Computed values

Calculations on Sr2NiTaO6 (space group Fm-3m) with PBEsol (remark: without LO-TO splitting) yield a top optical phonon of 832 cm-1.
Calculations on Pt5Cu2Al7 (space group Cmmm, #65) with PBEsol yield a density of 11.02 g/cm³, a mean distance to the nearest neighbour of 2.613 Å, a lattice constant a of 4.096 Å, a lattice constant b of 28.72 Å, a lattice constant c of 3.307 Å and a mean distance from the Pt site to its 8 nearest neighbours of 2.640 Å.
Calculations on Hf4Fe3Pt (space group Pmmm, #47) with WC yield a net moment of 0.21 μB/atom.
Calculations on CdZr3Se (space group Cmcm, #63) with r²SCAN yield an elastic Debye temperature of 282.1 K.